Simulation summary

Q: What does r²SCAN+U give for Ce₂LaI₂Br₅ (I4/mmm) (remark: the magnetic order is undecided)?
A: The net magnetic moment μ is 0.40 μ_B/atom.

Q: What does DFT-r2SCAN give for KAlSiO4 (R3)?
A: The net magnetic moment μ is 0.00 μ_B/atom.

Task: estimate the r²SCAN+U result for K2Ag4Cr3O12 (C2/m).
Answer: net magnetic moment μ 0.00 μ_B/atom

Q: What does DFT-PBE give for Pt₂Pd₃RhSi₃ (Amm2)?
A: The net magnetic moment μ is 0.00 μ_B/atom.

Task: estimate the r²SCAN+rVV10 result for TmVTeO6 (P-421m) (remark: 4f moments left out).
Answer: net magnetic moment μ 0.00 μ_B/atom

Q: What does r²SCAN+rVV10 give for MnRb₂S₂ (Ibam)?
A: The net magnetic moment μ is 0.00 μ_B/atom.

Q: What does DFT-r2SCAN give for Al₂Y₂SrO₇ (I4/mmm)?
A: The net magnetic moment μ is 0.00 μ_B/atom.

Q: What does r²SCAN+rVV10 give for monoclinic BaBiO3 (C2/m)?
A: The net magnetic moment μ is 0.00 μ_B/atom.

Q: What does DFT-r2SCAN give for IrLi₄O₄ (I4/m)?
A: The net magnetic moment μ is 0.00 μ_B/atom.

Q: What does r²SCAN+rVV10 give for V₂Ag₆F₉ (P3)?
A: The net magnetic moment μ is 0.20 μ_B/atom.

Task: estimate the DFT-r2SCAN result for ordered Hf₀.₅Zr₀.₅Pt (Amm2).
Answer: net magnetic moment μ 0.00 μ_B/atom

Q: What does DFT-r2SCAN give for MgCaBaTe₃ (Cmcm)?
A: The net magnetic moment μ is 0.00 μ_B/atom.

Q: What does DFT-r2SCAN give for CaGeF₆ (Fm3̄m)?
A: The net magnetic moment μ is 0.00 μ_B/atom.

Q: What does DFT-r2SCAN give for KCaH3 (Pm-3m)?
A: The net magnetic moment μ is 0.00 μ_B/atom.

Task: estimate the r²SCAN+rVV10 result for Bi₂CaS₄ (R3̄m).
Answer: net magnetic moment μ 0.00 μ_B/atom

Task: estimate the r²SCAN+U result for V₆Zn₂CdO₁₂ (I4̄).
Answer: net magnetic moment μ 0.00 μ_B/atom